compound & case & theory & remark & result \\
\hline
non-crystalline Ta$_2$O$_5$ carrying 4.7 OH per nm² of surface & O atom (bonded to Mo, and to Ta of the surface) of intact adsorbed MoO2Cl2, adsorbate coverage of 0.79 per nm² & r²SCAN ΔSCF on r²SCAN+rVV10 geometries & its lab check passed, but had no case like this; one small patch, and a learned potential made the glass; the surface is metastable, as it has a lower form & core-level O 1s binding energy (from the vacuum level of the adsorbate-free surface, calibrated to one measured line) 535.64 eV; core-level O 1s binding-energy shift (relative to the substrate's own line) 0.41 eV; initial-state part of the O 1s shift (relative to the substrate's own line) 0.71 eV; final-state (screening) part of the O 1s shift (relative to the substrate's own line) -0.30 eV \\
amorphous SiO2 between Mo(110) electrodes with 1.8 more O per nm² & O atom (bonded to 1 Si at 1.61 Å and 1 Ti at 1.89 Å with an angle of 99°; bonded to the added Ti; 3.3 Å into the amorphous SiO2 from the electrode's outer plane) at Ti on Si's site (2.5 Å into the amorphous SiO2 from the electrode's outer plane) in a stack & LAK ΔSCF on r²SCAN geometries & atoms' shifts narrowly missed their lab check; one small model of the interface; the stack has a lower, rebuilt form; includes a wider rearrangement of the stack; the oxide's binding energies are probably too high & core-level O 1s binding energy (from the Fermi level, calibrated to one measured line) 530.48 eV \\
Ge(100)-(2×1) with every dimer capped by one OH and one H, the OH groups aligned on one side of the row & surface O atom (bonded to H, and to C of the adsorbate; donating an H bond to O; 0.7 Å above the adsorbate-free surface's top heavy atom) beside reacted hexafluoroacetylacetone (enol) (turned into C5H3F6O3 (with OH from the slab, on Ge)), adsorbate coverage of 0.78 per nm² & HSE06 ΔSCF on r²SCAN+rVV10 geometries & its lab check passed, but had no case like this; other products may be lower & core-level O 1s binding energy (from the vacuum level of the adsorbate-free surface, calibrated to one measured line) 537.32 eV \\
α-cristobalite SiO$_2$(101) slab with single (Q3) silanols at a coverage of 4.9 nm⁻² & surface O atom (bonded to H and Si, and to Mn of the adsorbate; 0.1 Å above the adsorbate-free surface's top heavy atom) beside the adsorbed product of the step O-H* + MnCp2 → O-Mn(C5H5)* + CpH, adsorbate coverage of 0.61 per nm² & HSE06 ΔSCF on r²SCAN+rVV10 geometries & its lab check passed, but had no case like this; the product may have lower forms & core-level O 1s binding energy (from the vacuum level of the adsorbate-free surface, calibrated to one measured line) 539.24 eV; core-level O 1s binding-energy shift (relative to the substrate's own line) 1.29 eV \\
bare α-Al2O3(1-102) & surface O atom (bonded to H and 3 Al; donating an H bond to Br; 0.1 Å above the adsorbate-free surface's top heavy atom) beside reacted HBr (split into Br (on Al) and H (on O)), coverage 0.82 per nm² & PBEsol ΔSCF on r²SCAN+rVV10 geometries & its lab check passed, but had no case like this; other products may be lower & core-level O 1s binding energy (from the vacuum level of the adsorbate-free surface, calibrated to one measured line) 537.70 eV; core-level O 1s binding-energy shift (relative to the substrate's own line) 1.58 eV \\
hydroxylated MgO(111) surface with 13.1 bridging OH groups per nm² & surface O atom (bonded to H and 3 Mg, and to Mg of the adsorbate; 0.1 Å above the adsorbate-free surface's top heavy atom; one of 2 alike) beside the adsorbed product of the step O-Mg(C5H5)* + O3 → O-Mg(C5H5O3)* (earlier: MgCp2 binds at O-H and loses Cp as CpH), adsorbate coverage of 1.09 per nm² & HSE06 ΔSCF on r²SCAN+rVV10 geometries & its lab check passed, but had no case like this; the product may have lower forms & core-level O 1s binding energy (from the vacuum level of the adsorbate-free surface, calibrated to one measured line) 534.34 eV; core-level O 1s binding-energy shift (relative to the substrate's own line) 2.25 eV \\
metal-insulator-metal stack (amorphous SiO$_2$, TaN(001) electrodes, O excess of 4.0 atoms/nm²) & added O atom (bonded to 4 Ta at 2.04 to 2.10 Å; 3.3 Å into the electrode from the electrode's outer plane) at interstitial O (3.3 Å into the electrode from the electrode's outer plane) in a stack & r²SCAN ΔSCF & atoms' shifts narrowly missed their lab check; one small model of the interface; includes a wider rearrangement of the stack & core-level O 1s binding energy (from the Fermi level, calibrated to one measured line) 531.19 eV \\
hydroxyl-terminated monoclinic HfO$_2$ (-111) (terminal OH: 2.3 nm⁻², bridging OH: 2.3 nm⁻², H$_2$O: 2.3 nm⁻²) & surface O atom (bonded to H and Hf, and to In of the adsorbate; level with the adsorbate-free surface's top heavy atom) beside the adsorbed product of the step O-H* + InMe3 → O-InMe2* + CH4, adsorbate coverage of 0.76 per nm² & r²SCAN ΔSCF on r²SCAN+rVV10 geometries & its lab check passed, but had no case like this; the product may have lower forms & core-level O 1s binding energy (from the vacuum level of the adsorbate-free surface, calibrated to one measured line) 536.15 eV; core-level O 1s binding-energy shift (relative to the substrate's own line) 1.41 eV; initial-state part of the O 1s shift (relative to the substrate's own line) 0.41 eV; final-state (screening) part of the O 1s shift (relative to the substrate's own line) 1.00 eV \\